[PET-MAD-S 1.6 (machine-learned potential)] TaIr3Al2 (space group P4/mmm): wavenumber of the lowest-lying optical phonon at the Brillouin zone centre (negative if imaginary) = 80.45 1/cm
[r²SCAN+SOC] CaInSn (space group P6_3/mmc), 0.5 GPa: cell volume per atom = 26.6 Å^3/atom
[PET-MAD-S 1.6 (machine-learned potential)] Cs2Na2HfS4 (space group C222): cell volume per atom = 33.7 Å^3/atom
[vdW-DF3-opt2] Ca2Mg2SiGe (space group Cm): calculated band gap = 0.00 eV
[BEEF-vdW] Ba3CaSi2O9 (space group P-3m1) (remark: doubtful: it includes the strain energy of another functional's geometry): formation enthalpy = -2.59 eV atom⁻¹
[HSE06] Ga2Si2P3Br3, two-dimensional structure: average nearest-neighbor distance ⟨dNN⟩ = 2.234 Å, thickness d from the bottommost to the topmost atom = 4.018 Å, lattice constant a = 6.511 Å, average distance from the Ga site to its 3 nearest neighbors = 2.291 Å
[rigid-ion Morse (force field)] Ba2Sc2O5 (space group Pbam), 8 GPa: cell volume per atom = 14.6 Å^3/atom
[HSE06] NbAgGe2 (space group P4/nmm): wavenumber of the lowest-lying optical phonon at the Brillouin zone centre (negative if imaginary) = 49.54 1/cm
[MACE-MPA-0 (machine-learned potential)] Al4NAs2Sb (space group R3m): wavenumber of the lowest-lying optical phonon at the Brillouin zone centre (negative if imaginary) = 50.87 1/cm
[r²SCAN+D3(BJ)] TiAs4 (space group Cmmm): electronic density of states near the Fermi level (within about 0.4 eV) = 0.420 states/eV per atom, Hill-averaged shear modulus GH = 49.28 GPa, Hill-averaged Young's modulus = 124.6 GPa, VRH Poisson's ratio = 0.264
[LDA] HgGeSe (space group Pmn2_1), (001) plane strained biaxially by +3.6%: calculated band gap = 0.00 eV
[PET-OMat-S (machine-learned potential)] Y8AsP3Sb4 (space group I4/mmm): bulk modulus B0 = 68 GPa
[rVV10] Ta2PdS6 (space group C2/m), +3% biaxial strain in the (100) plane: energy relative to the unstrained structure = 12.26 meV atom⁻¹, mean in-plane stress (negative in compression) = 3.222 GPa
[PBEsol] Sr6SnSiNF (space group F-43m): cell volume per atom = 26.6 Å^3/atom
[LDA] Pd2CuSn (space group P4/mmm): bulk modulus B0 = 183 GPa
[r2SCAN] Ti3NbFe (space group C2/m), at 8 GPa: largest Fe–ligand distance in the first coordination shell = 2.571 Å, relative volume change = -4.775 %
[r2SCAN] U2Co3Si (space group P6_3/mmc) (remark: doubtful): cell volume per atom = 14.0 Å^3/atom
[PBEsol] Ca2Si3O8 (space group C2/m): mh* (harmonic average over directions) = 2.309 m_0
[PBEsol] In4Pb (space group P-3m1): electronic density of states near the Fermi level (within about 0.2 eV) = 0.443 states/eV per atom
[MACE-MPA-0 (machine-learned potential)] Y4TiSb5 (space group I4/m): Hill-averaged shear modulus GH = 36.28 GPa, Hill-averaged Young's modulus = 90.81 GPa, elastic stiffness coefficient c11 = 134.0 GPa, elastic stiffness coefficient c12 = 33.68 GPa, elastic stiffness coefficient c13 = 17.77 GPa, elastic stiffness coefficient c33 = 142.4 GPa
[PET-OMat-S (machine-learned potential)] CrPt5 (space group P4/mmm), (001) plane strained biaxially by +0.5%: cell volume per atom = 15.0 Å^3/atom
[r2SCAN] InAu2Sb (space group P4/mmm), +1% uniaxial strain parallel to [100]: cell volume per atom = 23.1 Å^3/atom
[PET-MAD-S 1.6 (machine-learned potential)] K2Au2TiTe4 (space group C222): Hill-averaged shear modulus GH = 7.03 GPa, Hill-averaged Young's modulus = 19.35 GPa, VRH Poisson's ratio = 0.377, longitudinal sound speed in the polycrystalline material = 2.414 km/s, transverse wave speed cT in a polycrystalline solid = 1.074 km/s, elastic Debye temperature θD = 114.6 K
[HSE06] In2Al5P3Sb4 (space group R3m): calculated smallest valence-to-conduction band gap at the same k-point = 0.434 eV